Computed values

OsNiSr₂O₆ [#123] by PBE => electronic density of states near the Fermi level (within about 0.2 eV) 0.555 states/eV per atom, spin polarization P close to the Fermi level 28.99 %, maximum spin magnetic moment on a single atom 1.347 Bohr magnetons
IrMoTi₂ [#225] by SCAN => electronic density of states near the Fermi level (within about 0.2 eV) 0.766 states/eV per atom, ⟨v_F⟩ 4.093 10⁵ m/s
HgCdAsF [#187] by PBE+D3(BJ) => electronic density of states near the Fermi level (within about 0.2 eV) 0.154 states/eV per atom, ⟨v_F⟩ 5.967 10⁵ m/s
Co₂OTe [#11] by LAK => electronic density of states near the Fermi level (within about 0.2 eV) 0.473 states/eV per atom, maximum spin magnetic moment on a single atom 2.198 Bohr magnetons
Cu [Fm-3m] by PBEsol => electronic density of states near the Fermi level (within about 0.2 eV) 0.299 states/eV per atom, ⟨v_F⟩ 10.92 10⁵ m/s
GaCuSe₂ [#123], +3% axial strain along [001] at fixed cross-section by LDA => electronic density of states near the Fermi level (within about 0.2 eV) 0.418 states/eV per atom, ⟨v_F⟩ 7.330 10⁵ m/s
Ti₄TaC₅ [#166], +3% uniaxial strain parallel to [0001] by PBEsol => electronic density of states near the Fermi level (within about 0.2 eV) 0.237 states/eV per atom, total energy per atom referenced to zero strain 12.73 meV atom⁻¹, axial stress under uniaxial loading (tensile positive) 13.53 GPa
GaMnGe [#129], +0.5% (100) biaxial strain by LDA => electronic density of states near the Fermi level (within about 0.2 eV) 0.466 states/eV per atom, spin polarization P close to the Fermi level 29.25 %, maximum spin magnetic moment on a single atom 2.500 Bohr magnetons; vs measured: unstrained GaMnGe (Cu2Sb type, P4/nmm): ordered moment 1.66 μB (for Mn, M(I) site)
Co₂Cu₂Ag [#160] by r²SCAN => electronic density of states near the Fermi level (within about 0.2 eV) 0.547 states/eV per atom, spin polarization P close to the Fermi level -50.48 %, maximum spin magnetic moment on a single atom 1.979 Bohr magnetons
Mo₂W₅ [#69], +1.2% uniaxial strain parallel to [010] by vdW-DF2 => electronic density of states near the Fermi level (within about 0.2 eV) 0.555 states/eV per atom
GeScSbTe4 [R3m], +0.8% biaxial strain in the (0001) plane by LDA (remark: doubtful) => electronic density of states near the Fermi level (within about 0.2 eV) 0.083 states/eV per atom
Hg2TeS [R-3m] by PW91 => electronic density of states near the Fermi level (within about 0.2 eV) 0.511 states/eV per atom, ⟨v_F⟩ 5.780 10⁵ m/s
CoSe [#194], under 3 GPa pressure by PBE => electronic density of states near the Fermi level (within about 0.2 eV) 0.972 states/eV per atom, ⟨v_F⟩ 3.428 10⁵ m/s
Ir₂Ni [#71] by rSCAN => electronic density of states near the Fermi level (within about 0.2 eV) 1.084 states/eV per atom, ⟨v_F⟩ 3.741 10⁵ m/s
VRuCN [#186] by revTPSS => electronic density of states near the Fermi level (within about 0.2 eV) 0.660 states/eV per atom
ordered CdTe₀.₅S₀.₅ [#123] by PBEsol => electronic density of states near the Fermi level (within about 0.2 eV) 0.220 states/eV per atom, ⟨v_F⟩ 5.489 10⁵ m/s
Heusler Ni2MnSn [Fm-3m] by TPSS => electronic density of states near the Fermi level (within about 0.2 eV) 0.618 states/eV per atom, ⟨v_F⟩ 4.654 10⁵ m/s, spin polarization P close to the Fermi level -26.05 %, maximum spin magnetic moment on a single atom 3.584 Bohr magnetons
VPbN₂ [#166], under 8 GPa pressure by PBEsol (remark: doubtful) => electronic density of states near the Fermi level (within about 0.2 eV) 0.378 states/eV per atom
Au2AlSn [P-6m2], -0.75% uniaxial strain along [0001] by PW91 => electronic density of states near the Fermi level (within about 0.2 eV) 0.294 states/eV per atom, ⟨v_F⟩ 10.50 10⁵ m/s, total energy per atom referenced to zero strain 0.403 meV atom⁻¹, axial stress under uniaxial loading (tensile positive) -0.830 GPa
TaWS₄, isolated sheet by PBE => electronic density of states near the Fermi level (within about 0.2 eV) 0.408 states/eV per atom
IrAs [#194] by r²SCAN => electronic density of states near the Fermi level (within about 0.2 eV) 0.517 states/eV per atom, ⟨v_F⟩ 7.296 10⁵ m/s
Ta₂HfC₂Si [#164] by PBE => electronic density of states near the Fermi level (within about 0.2 eV) 0.576 states/eV per atom
Pd₂PtFe [#216], in the unit cell of FePtNi₂ by PBE => electronic density of states near the Fermi level (within about 0.2 eV) 0.836 states/eV per atom, ⟨v_F⟩ 3.456 10⁵ m/s, spin polarization P close to the Fermi level -10.70 %, maximum spin magnetic moment on a single atom 2.810 Bohr magnetons
Sn₂Cd₃Ag₃ [#25], +0.75% shear, axes [001] and [100] by PBEsol => electronic density of states near the Fermi level (within about 0.2 eV) 0.319 states/eV per atom, total energy per atom referenced to zero strain 0.046 meV atom⁻¹, τ 0.112 GPa